1. In0.5625Al0.0625Ga0.375As/AlAs0.75Sb0.25 heterojunction, pseudomorphic on InP(001): HSE06+SOC conduction-band offset (AlAs0.75Sb0.25 minus In0.5625Al0.0625Ga0.375As) 0.678 eV, valence-band offset (In0.5625Al0.0625Ga0.375As minus AlAs0.75Sb0.25) 0.130 eV, calculated band gap Eg of In0.5625Al0.0625Ga0.375As 0.691 eV, calculated band gap Eg of AlAs0.75Sb0.25 1.50 eV
2. In0.75Al0.1875Ga0.0625As/In0.1875Al0.8125As0.125Sb0.875 heterojunction, pseudomorphic on In0.875Al0.125As(001): HSE06+SOC conduction-band offset (In0.1875Al0.8125As0.125Sb0.875 minus In0.75Al0.1875Ga0.0625As) 1.05 eV, valence-band offset (In0.75Al0.1875Ga0.0625As minus In0.1875Al0.8125As0.125Sb0.875) -0.419 eV, calculated band gap Eg of In0.75Al0.1875Ga0.0625As 0.651 eV, calculated band gap Eg of In0.1875Al0.8125As0.125Sb0.875 1.28 eV
3. In0.3125Ga0.6875Sb/In0.25Al0.75Sb heterojunction, pseudomorphic on In0.125Al0.875Sb(001): HSE06+SOC conduction-band offset (In0.25Al0.75Sb minus In0.3125Ga0.6875Sb) 0.774 eV, valence-band offset (In0.3125Ga0.6875Sb minus In0.25Al0.75Sb) 0.335 eV, calculated band gap Eg of In0.3125Ga0.6875Sb 0.299 eV, calculated band gap Eg of In0.25Al0.75Sb 1.41 eV
4. In0.4375Ga0.5625As/In0.5Al0.1875Ga0.3125P heterojunction, pseudomorphic on GaAs(001): HSE06+SOC conduction-band offset (In0.5Al0.1875Ga0.3125P minus In0.4375Ga0.5625As) 0.649 eV, valence-band offset (In0.4375Ga0.5625As minus In0.5Al0.1875Ga0.3125P) 0.727 eV, calculated band gap Eg of In0.4375Ga0.5625As 0.784 eV, calculated band gap Eg of In0.5Al0.1875Ga0.3125P 2.16 eV
5. In0.375Ga0.625As0.375Sb0.625/aluminum antimonide heterojunction, pseudomorphic on GaSb(001): HSE06+SOC conduction-band offset (AlSb minus In0.375Ga0.625As0.375Sb0.625) 0.896 eV, valence-band offset (In0.375Ga0.625As0.375Sb0.625 minus AlSb) 0.275 eV, calculated band gap Eg of In0.375Ga0.625As0.375Sb0.625 0.284 eV, calculated band gap Eg of AlSb 1.46 eV
6. In0.5Al0.0625Ga0.4375As/Al0.3125Ga0.6875As0.625Sb0.375 on InP(001): HSE06+SOC conduction-band offset (Al0.3125Ga0.6875As0.625Sb0.375 minus In0.5Al0.0625Ga0.4375As) 0.601 eV, valence-band offset (In0.5Al0.0625Ga0.4375As minus Al0.3125Ga0.6875As0.625Sb0.375) -0.262 eV, calculated band gap Eg of In0.5Al0.0625Ga0.4375As 0.742 eV, calculated band gap Eg of Al0.3125Ga0.6875As0.625Sb0.375 1.08 eV
7. InAs0.3125P0.6875/In0.75Al0.25P heterojunction, pseudomorphic on InP(001): HSE06+SOC conduction-band offset (In0.75Al0.25P minus InAs0.3125P0.6875) 0.479 eV, valence-band offset (InAs0.3125P0.6875 minus In0.75Al0.25P) 0.260 eV, calculated band gap Eg of InAs0.3125P0.6875 1.02 eV, calculated band gap Eg of In0.75Al0.25P 1.76 eV
8. In0.125Ga0.875As0.4375Sb0.5625/In0.25Al0.75As heterojunction, pseudomorphic on In0.25Al0.75As(001): HSE06+SOC conduction-band offset (In0.25Al0.75As minus In0.125Ga0.875As0.4375Sb0.5625) 0.265 eV, valence-band offset (In0.125Ga0.875As0.4375Sb0.5625 minus In0.25Al0.75As) 1.04 eV, calculated band gap Eg of In0.125Ga0.875As0.4375Sb0.5625 0.628 eV, calculated band gap Eg of In0.25Al0.75As 1.93 eV
9. Ge0.875Sn0.125/Si0.25Ge0.625Sn0.125 heterojunction, pseudomorphic on Ge0.875Sn0.125(001): HSE06+SOC conduction-band offset (Si0.25Ge0.625Sn0.125 minus Ge0.875Sn0.125) 0.259 eV, valence-band offset (Ge0.875Sn0.125 minus Si0.25Ge0.625Sn0.125) 0.139 eV, calculated band gap Eg of Ge0.875Sn0.125 0.268 eV, calculated band gap Eg of Si0.25Ge0.625Sn0.125 0.667 eV
10. Si0.25Ge0.75/Si0.75Ge0.25 heterojunction, pseudomorphic on Si0.75Ge0.25(001): HSE06+SOC conduction-band offset (Si0.75Ge0.25 minus Si0.25Ge0.75) -0.227 eV, valence-band offset (Si0.25Ge0.75 minus Si0.75Ge0.25) 0.519 eV, calculated band gap Eg of Si0.25Ge0.75 0.728 eV, calculated band gap Eg of Si0.75Ge0.25 1.02 eV
11. Ca0.5Pb0.5Zr0.75Sn0.25O3/barium zirconate heterojunction, pseudomorphic on BaSnO3(001): a dielectric-dependent hybrid+SOC (remark: this method failed a lab check: barrier for electrons) conduction-band offset (BaZrO3 minus Ca0.5Pb0.5Zr0.75Sn0.25O3) -0.396 eV
12. sodium antimonate/PbTi0.25Ge0.75O3 heterojunction, pseudomorphic on SrHf0.25Ti0.75O3(001): a dielectric-dependent hybrid+SOC (remark: this method failed a lab check: barrier for electrons) conduction-band offset (PbTi0.25Ge0.75O3 minus NaSbO3) 1.23 eV
13. Si0.25Ge0.75/Si0.78125Ge0.21875 heterojunction, pseudomorphic on Si0.75Ge0.25(001): HSE06+SOC conduction-band offset (Si0.78125Ge0.21875 minus Si0.25Ge0.75) -0.249 eV, valence-band offset (Si0.25Ge0.75 minus Si0.78125Ge0.21875) 0.545 eV, calculated band gap Eg of Si0.25Ge0.75 0.728 eV, calculated band gap Eg of Si0.78125Ge0.21875 1.02 eV
14. β-Al0.5In0.25Ga1.25O3/β-Al1.5In0.25Ga0.25O3 heterojunction, pseudomorphic on β-Al0.5Ga1.5O3(001): a dielectric-dependent hybrid+SOC conduction-band offset (β-Al1.5In0.25Ga0.25O3 minus β-Al0.5In0.25Ga1.25O3) 0.716 eV, calculated band gap Eg of β-Al0.5In0.25Ga1.25O3 5.24 eV, calculated band gap Eg of β-Al1.5In0.25Ga0.25O3 6.31 eV
15. In0.5Ga0.5As/indium phosphide heterojunction, pseudomorphic on InP(001): HSE06+SOC conduction-band offset (InP minus In0.5Ga0.5As) 0.292 eV, valence-band offset (In0.5Ga0.5As minus InP) 0.440 eV, calculated band gap Eg of In0.5Ga0.5As 0.652 eV, calculated band gap Eg of InP 1.38 eV
16. lead metastannate/strontium stannate heterojunction, pseudomorphic on BaSnO3(001): a dielectric-dependent hybrid+SOC (remark: this method failed a lab check: barrier for electrons) conduction-band offset (SrSnO3 minus PbSnO3) -0.0582 eV
17. In0.75Al0.1875Ga0.0625As/In0.6875Al0.3125As0.75Sb0.25 on In0.875Al0.125As(001): HSE06+SOC conduction-band offset (In0.6875Al0.3125As0.75Sb0.25 minus In0.75Al0.1875Ga0.0625As) 0.235 eV, valence-band offset (In0.75Al0.1875Ga0.0625As minus In0.6875Al0.3125As0.75Sb0.25) -0.216 eV, calculated band gap Eg of In0.75Al0.1875Ga0.0625As 0.651 eV, calculated band gap Eg of In0.6875Al0.3125As0.75Sb0.25 0.670 eV
18. In0.25Ga0.75As0.6875Sb0.3125/InP on InP(001): HSE06+SOC conduction-band offset (InP minus In0.25Ga0.75As0.6875Sb0.3125) 0.0877 eV, valence-band offset (In0.25Ga0.75As0.6875Sb0.3125 minus InP) 0.747 eV, calculated band gap Eg of In0.25Ga0.75As0.6875Sb0.3125 0.550 eV, calculated band gap Eg of InP 1.38 eV
19. β-In0.25Ga1.75O3/β-Al1.5Ga0.5O3 heterojunction, pseudomorphic on β-Al1.25In0.25Ga0.5O3(010): a dielectric-dependent hybrid+SOC conduction-band offset (β-Al1.5Ga0.5O3 minus β-In0.25Ga1.75O3) 1.78 eV, calculated band gap Eg of β-In0.25Ga1.75O3 4.89 eV, calculated band gap Eg of β-Al1.5Ga0.5O3 6.80 eV
20. In0.75Ga0.25As/In0.625Al0.375As heterojunction, pseudomorphic on In0.75Al0.25As(001): HSE06+SOC conduction-band offset (In0.625Al0.375As minus In0.75Ga0.25As) 0.472 eV, valence-band offset (In0.75Ga0.25As minus In0.625Al0.375As) 0.156 eV, calculated band gap Eg of In0.75Ga0.25As 0.415 eV, calculated band gap Eg of In0.625Al0.375As 1.04 eV
21. In0.25Ga0.75Sb/In0.3125Al0.6875As on GaAs0.25Sb0.75(001): HSE06+SOC conduction-band offset (In0.3125Al0.6875As minus In0.25Ga0.75Sb) 0.00838 eV, valence-band offset (In0.25Ga0.75Sb minus In0.3125Al0.6875As) 0.996 eV, calculated band gap Eg of In0.25Ga0.75Sb 0.460 eV, calculated band gap Eg of In0.3125Al0.6875As 1.46 eV
22. Zn0.0625Cd0.9375Se/Zn0.125Mg0.875Se heterojunction, pseudomorphic on InP(001): HSE06+SOC conduction-band offset (Zn0.125Mg0.875Se minus Zn0.0625Cd0.9375Se) 1.13 eV, valence-band offset (Zn0.0625Cd0.9375Se minus Zn0.125Mg0.875Se) 0.814 eV, calculated band gap Eg of Zn0.0625Cd0.9375Se 1.36 eV, calculated band gap Eg of Zn0.125Mg0.875Se 3.30 eV
23. Al0.4375Ga0.5625N/In0.25Al0.125Ga0.625N on GaN(0001): HSE06+SOC conduction-band offset (In0.25Al0.125Ga0.625N minus Al0.4375Ga0.5625N) -1.04 eV, calculated band gap Eg of Al0.4375Ga0.5625N 4.00 eV, calculated band gap Eg of In0.25Al0.125Ga0.625N 2.45 eV
24. Si0.75Ge0.25/Si0.625Ge0.375 heterojunction, pseudomorphic on Si0.75Ge0.25(001): HSE06+SOC conduction-band offset (Si0.625Ge0.375 minus Si0.75Ge0.25) 0.0811 eV, valence-band offset (Si0.75Ge0.25 minus Si0.625Ge0.375) -0.126 eV, calculated band gap Eg of Si0.75Ge0.25 1.02 eV, calculated band gap Eg of Si0.625Ge0.375 0.976 eV
25. β-Al0.5In0.25Ga1.25O3/β-Al1.5In0.25Ga0.25O3 heterojunction, pseudomorphic on β-Ga2O3(−201): a dielectric-dependent hybrid+SOC conduction-band offset (β-Al1.5In0.25Ga0.25O3 minus β-Al0.5In0.25Ga1.25O3) 0.727 eV, calculated band gap Eg of β-Al0.5In0.25Ga1.25O3 5.18 eV, calculated band gap Eg of β-Al1.5In0.25Ga0.25O3 6.25 eV
26. In0.625Ga0.375As/In0.3125Al0.6875As heterojunction, pseudomorphic on In0.375Al0.625As(001): HSE06+SOC conduction-band offset (In0.3125Al0.6875As minus In0.625Ga0.375As) 0.872 eV, valence-band offset (In0.625Ga0.375As minus In0.3125Al0.6875As) 0.405 eV, calculated band gap Eg of In0.625Ga0.375As 0.557 eV, calculated band gap Eg of In0.3125Al0.6875As 1.83 eV
27. AlAs0.25Sb0.75/Hg0.375Zn0.625Te heterojunction, pseudomorphic on GaSb(110): HSE06+SOC (remark: this method failed a lab check: barrier for electrons) conduction-band offset (Hg0.375Zn0.625Te minus AlAs0.25Sb0.75) -0.373 eV
28. In0.5Ga0.5As/In0.125Al0.75Ga0.125As0.625Sb0.375 heterojunction, pseudomorphic on In0.9375Ga0.0625P(001): HSE06+SOC conduction-band offset (In0.125Al0.75Ga0.125As0.625Sb0.375 minus In0.5Ga0.5As) 0.878 eV, valence-band offset (In0.5Ga0.5As minus In0.125Al0.75Ga0.125As0.625Sb0.375) -0.0363 eV, calculated band gap Eg of In0.5Ga0.5As 0.687 eV, calculated band gap Eg of In0.125Al0.75Ga0.125As0.625Sb0.375 1.53 eV
29. In0.5Al0.0625Ga0.4375As/Al0.3125Ga0.6875As0.9375Sb0.0625 heterojunction, pseudomorphic on InP(001): HSE06+SOC conduction-band offset (Al0.3125Ga0.6875As0.9375Sb0.0625 minus In0.5Al0.0625Ga0.4375As) 0.405 eV, valence-band offset (In0.5Al0.0625Ga0.4375As minus Al0.3125Ga0.6875As0.9375Sb0.0625) -0.104 eV, calculated band gap Eg of In0.5Al0.0625Ga0.4375As 0.742 eV, calculated band gap Eg of Al0.3125Ga0.6875As0.9375Sb0.0625 1.04 eV
30. In0.1875Ga0.8125As0.25Sb0.75/In0.0625Al0.75Ga0.1875As0.125Sb0.875 heterojunction, pseudomorphic on GaSb(001): HSE06+SOC conduction-band offset (In0.0625Al0.75Ga0.1875As0.125Sb0.875 minus In0.1875Ga0.8125As0.25Sb0.75) 0.828 eV, valence-band offset (In0.1875Ga0.8125As0.25Sb0.75 minus In0.0625Al0.75Ga0.1875As0.125Sb0.875) 0.296 eV, calculated band gap Eg of In0.1875Ga0.8125As0.25Sb0.75 0.313 eV, calculated band gap Eg of In0.0625Al0.75Ga0.1875As0.125Sb0.875 1.44 eV
31. Si0.1875Ge0.8125/Si0.9375Sn0.0625 heterojunction, pseudomorphic on Si(001): HSE06+SOC conduction-band offset (Si0.9375Sn0.0625 minus Si0.1875Ge0.8125) -0.322 eV, valence-band offset (Si0.1875Ge0.8125 minus Si0.9375Sn0.0625) 0.597 eV, calculated band gap Eg of Si0.1875Ge0.8125 0.571 eV, calculated band gap Eg of Si0.9375Sn0.0625 0.846 eV
32. In0.5Al0.5As/GaAs0.0625Sb0.9375 on InP(001): HSE06+SOC conduction-band offset (GaAs0.0625Sb0.9375 minus In0.5Al0.5As) 0.353 eV, valence-band offset (In0.5Al0.5As minus GaAs0.0625Sb0.9375) -1.09 eV, calculated band gap Eg of In0.5Al0.5As 1.43 eV, calculated band gap Eg of GaAs0.0625Sb0.9375 0.688 eV